Computed values

formula	space group	system	functional	remark	result
4H-carborundum	-	silicon vacancy, 4H polytype, charge -1, spin 3/2, on the hexagonal site of Si, about C3v symmetry, nucleus: Si with 4 C at 1.88 to 1.89 Å, 4.74 Å from the atom with the most spin, mean of 3 alike	DD-PBE0 on HSE06 geometries	-	Voronoi atomic spin population ρ -0.001 electrons
elemental silicon	-	carbon–vacancy pair, charge +1, spin 1/2, about C3v symmetry, nucleus: Si with 3 Si at 2.34 to 2.37 Å, 4.34 Å from the atom with the most spin, mean of 3 alike	HSE06	sensitive to the k-mesh	Voronoi atomic spin population ρ 0.009 electrons; PAW-sphere p spin population of the atom 0.003 electrons
beta-trisilicon tetranitride	P6<sub>3</sub>/m	zirconium replacing silicon, charge -1, spin 1/2, about Cs symmetry, nucleus: Si with 4 N at 1.66 to 1.77 Å, 2.94 Å from the atom with the most spin	HSE06	-	Voronoi atomic spin population ρ 0.012 electrons; atomic s spin population ρ<sub>s</sub> (PAW sphere) 0.003 electrons; PAW-sphere p spin population of the atom 0.001 electrons; d-projected spin magnetization within the atom's PAW sphere 0.005 electrons
alpha-quartz SiO2	P3221	B on Si's site next to P on Si's site, charge +1, spin 1/2, about C1 symmetry, nucleus: Si with 4 O at 1.59 to 1.67 Å, 1.67 Å from the atom with the most spin	HSE06	-	Voronoi atomic spin population ρ -0.004 electrons; atomic s spin population ρ<sub>s</sub> (PAW sphere) -0.002 electrons; PAW-sphere p spin population of the atom -0.005 electrons; d-projected spin magnetization within the atom's PAW sphere 0.001 electrons